Computed values

Crystal, Space group, Method, Energy of mixing from AlGa3P4 and AlGa3As4 in the P-43m structure [meV/atom]
AlGa3As3P, R3m, r2SCAN+D3(BJ), 4.977